DFT results

Calculations on Ni₀.₅₇W₀.₄₃ metallic glass with r²SCAN (remark: a learned potential made the glass; some cells are partly ordered) yield a Kubo-Greenwood resistivity at 300 K of 135 μΩ cm.

With r2SCAN+rVV10, we obtain for a-Zr₀.₇₇Al₀.₁₂Ti₀.₁₁O₁.₉₄ (remark: a learned potential made the glass; this method failed its lab check; its conductivities tend to be low) a Allen-Feldman thermal conductivity (600 K) of 1.24 W/(m K).